Computed values

- Cl₄K₂Ni in P4/mmm: r²SCAN V/N 28.4 Å3/atom
- As₃Ga₃In₂P₂ in Imm2, -1% (001) biaxial strain: HSE06 (remark: without LO-TO splitting) ω_max(Γ) 360 cm⁻¹
- Al₄SiZn in I4₁/amd: r²SCAN near-Fermi-level density of states (DOS, window half-width ≈ 0.4 eV) 0.359 states/eV per atom
- NiAgSn in I4/mmm: MACE-MPA-0 (machine-learned potential) (remark: without LO-TO splitting) ω_max(Γ) 174 cm⁻¹